With DFT (LDA), we obtain for a 2D sheet of ordered GaS0.5Se0.5 (remark: doubtful) a CBM depth below vacuum of 4.53 eV.
With DFT-PBE, we obtain for a (110) slab of LuAuSn (thickness of about 7 Å, with substitution of the outermost Au by Zn) a CBM depth below vacuum of 3.97 eV.
With DFT-PBEsol, we obtain for rhombohedral GeSnPCl(11-20) (space group R3m, rhombohedral) (5.9 Å thick layer) a CBM depth below vacuum of 4.50 eV.
With PBE+D3, we obtain for trigonal CaCd2As2(11-20) (space group P-3m1, trigonal) (8.9 Å thick layer) a CBM depth below vacuum of 3.87 eV.